Hf2 Si2 Ti1 (P4/mbm, tetragonal), neutral vacancy on the Si sublattice, 30-atom cell, chemical potentials of the pure elements by vdW-DF2 (remark: doubtful: it includes the strain energy of another functional's geometry) → energy of formation 2.4 eV
Cl1 Cs1 H1 Rb1 (R3m, rhombohedral), neutral vacancy on the H sublattice, 28-atom cell, chemical potentials of the pure elements by r2SCAN meta-GGA → energy of formation 0.9 eV
P1 Pd1 Sc1 (P31m, trigonal), neutral vacancy on the P sublattice (next to 6 Pd and 3 Sc), 27-atom cell, chemical potentials of the pure elements by r2SCAN+D3(BJ) → energy of formation 2.2 eV
C1 N2 Nb1 Zr2 (I4/mmm, tetragonal), neutral N on the C site, 30-atom cell, chemical potentials of the pure elements by DFT (PBEsol) → energy of formation -1.4 eV
HfTiCr4 (F-43m), neutral Cr-on-Ti antisite, 24-atom cell, from the pure elements by r2SCAN+rVV10 → energy of formation 1.5 eV
YGa2Sb (P4/mmm), neutral H interstitial, 32-atom cell, from the pure elements by SevenNet-0 (machine-learned potential) → energy of formation 1.0 eV
ordered In₀.₃₇₅Ga₀.₁₂₅Al₀.₅N (Cm, monoclinic), neutral vacancy on the Al sublattice (site 3 of 4), 32-atom cell, chemical potentials of the pure elements by PET-OMat-S (machine-learned potential) → energy of formation 8.3 eV
Bi2 Rh3 S2 (I2₁3, cubic), neutral H interstitial, 28-atom cell, chemical potentials of the pure elements by DFT (PBEsol) → energy of formation 0.5 eV
Rh1 Zn7 (Fm3̄m, cubic), neutral Rh on the Zn site (next to 12 Zn), 32-atom supercell, Rh-rich conditions by mBEEF (remark: doubtful: it includes the strain energy of another functional's geometry) → energy of formation -1.5 eV
As1 Be1 Ge1 P1 (I2₁2₁2₁, orthorhombic), neutral vacancy on the P sublattice, 64-atom cell, chemical potentials of the pure elements by r2SCAN+D3(BJ)-ATM (remark: doubtful: it includes the strain energy of another functional's geometry) → energy of formation 2.9 eV
Pt2 S2 Se4 Sn1 (P3m1, trigonal), neutral vacancy on the Se sublattice (site 2 of 4), 36-atom cell, chemical potentials of the pure elements by r2SCAN+D3(BJ)-ATM (remark: doubtful: it includes the strain energy of another functional's geometry) → energy of formation 2.2 eV
Ge1 Pt2 (I4/mmm, tetragonal), neutral O interstitial, 24-atom supercell, Ge-rich conditions by HSE06 hybrid DFT (remark: doubtful: it includes the strain energy of another functional's geometry) → energy of formation 1.2 eV
Pb6 Se5 Te1 (Pmmm, orthorhombic), neutral Te on the Se site (site 3 of 3), 24-atom cell, chemical potentials of the pure elements by DFT (PBEsol) → energy of formation 0.4 eV
ZnGa2GeO6 (P-3m1), neutral O vacancy (next to 3 Ga), 40-atom cell, from the pure elements by HSE06 hybrid DFT (remark: doubtful: it includes the strain energy of another functional's geometry) → energy of formation 4.4 eV
NbWMo2Se8 (Cm), neutral Se-on-Mo antisite (site 2 of 2), 24-atom cell, from the pure elements by r2SCAN meta-GGA (remark: doubtful: it includes the strain energy of another functional's geometry) → energy of formation 5.2 eV
ordered Ge₀.₇₅Si₀.₂₅ (I4̄2d, tetragonal), neutral vacancy on the Si sublattice, 64-atom supercell, Ge-rich conditions by DFT (PBEsol) (remark: doubtful) → energy of formation 2.2 eV
Cu8 Ti7 W1 (Amm2, orthorhombic), neutral vacancy on the Ti sublattice (site 5 of 5), 32-atom cell, chemical potentials of the pure elements by DFT (PBEsol) → energy of formation 2.7 eV
In6P3As2Sb (P1), neutral P-on-As antisite (site 1 of 2), 36-atom cell, from the pure elements by r2SCAN meta-GGA → energy of formation 0.0 eV
F6 Na1 Rb2 Tl1 (Fm3̄m, cubic), neutral vacancy on the Tl sublattice, 40-atom cell, chemical potentials of the pure elements by WC (remark: doubtful: it includes the strain energy of another functional's geometry) → energy of formation 10.4 eV
TiPt2S3Se3 (Cm), neutral Se-on-Pt antisite (next to 3 S and 3 Se), 27-atom cell, from the pure elements by DFT-LDA (remark: doubtful: it includes the strain energy of another functional's geometry) → energy of formation 1.6 eV
TiPt9Pd2 (P4/mmm), neutral Ti-on-Pt antisite (site 1 of 4), 24-atom cell, from the pure elements by BEEF-vdW (remark: doubtful: it includes the strain energy of another functional's geometry) → energy of formation -1.0 eV
Br3 Cl1 Pd1 Tl2 (Amm2, orthorhombic), neutral vacancy on the Tl sublattice, 28-atom cell, chemical potentials of the pure elements by r2SCAN meta-GGA → energy of formation 2.5 eV
Ag1 O2 Pd1 (P2/m, monoclinic), neutral vacancy on the Pd sublattice (6-fold site), 24-atom cell, chemical potentials of the pure elements by DFT (PBEsol) → energy of formation 3.5 eV
Ir1 Mo3 Ta4 (Pmmm, orthorhombic), neutral vacancy on the Ta sublattice (next to 2 Ir and 6 Mo), 32-atom cell, chemical potentials of the pure elements by r2SCAN meta-GGA → energy of formation 4.6 eV